Computed values

Co at the Cu(111)/TaN(0001) coincidence interface with N-terminated WC-type TaN, minimum-energy site, areal solute density 1/0.66 nm⁻², commensurate 4:3 surface cells, θ = 30°, ε(TaN) = -0.6%, -0.6% by r2SCAN (remark: an idealized interface, with no sites tried inside the TaN) => shortest Co-N distance from the solute 2.00 Å, shortest Co-Cu distance from the solute 2.53 Å, Q_Bader(Co solute) 0.59 e, magnetic moment of the Co solute (Hirshfeld) 1.85 μ_B, Voronoi volume of the Co solute 10.7 Å^3